First-principles data

| Compound | Symmetry | System | Method | Remark | Mean electron effective mass [electron masses] |
|---|---|---|---|---|---|
| GeZrO4 | P-4m2 | - | LDA+U | - | 0.27 |
| Ba2ScTaO6 | P4/mmm | -1.2% biaxial strain in the (001) plane | r2SCAN meta-GGA | doubtful | 0.46 |
| magnesium zinc oxide (Mg2ZnO3) | P-3m1 | +1.6% uniaxial strain along [0001], other dimensions held | r2SCAN+D4 | - | 0.33 |
| strontium calcium titanium oxide (Sr2CaTi2O7) | I4mm | - | GGA-PBE | - | 0.61 |
| Au4OS | P-43m | - | GGA-PBEsol | - | 0.50 |
| scandium gallium aluminum nitride (ScGaAl2N4) | P-42m | +0.75% shear strain between [001] and [100] | GLLB-SC | - | 0.30 |
| gold bismuth fluoride (AuBiF4) | Cmmm | - | r2SCAN+D3(BJ) | - | 0.67 |
| BAlAsBi | R3m | - | GGA-PBEsol | doubtful: the gap is so narrow that the bands may be inverted | 0.04 |